Computed values

* ML NbOI2 (NbOI2 structure), at +1% biaxial strain, uniform polarization reversal at fixed lattice, s is the path length over all atoms: r2SCAN+rVV10 (remark: not checked against measurements) polar displacement of the metals along the metal-oxygen chain axis at s = 0.05 Å 0.13 Å, polar displacement of the metals along the metal-oxygen chain axis at s = 0.1 Å 0.11 Å, polar displacement of the metals along the metal-oxygen chain axis at s = 0.16 Å 0.07 Å, polar displacement of the metals along the metal-oxygen chain axis at s = 0.25 Å 0.01 Å, polar displacement of the metals along the metal-oxygen chain axis at s = 0.31 Å 0.00 Å